Simulation summary

In3SbTe2 (I4/mmm, #139) was studied in HSE (remark: without LO-TO splitting), where its highest-frequency Γ mode without LO–TO splitting equals 122 cm^-1.
CdIn2SiO6 (R3, #146) (+0.75% biaxial strain in the (0001) plane) was studied in B3LYP, where its calculated electronic band gap equals 3.3 eV.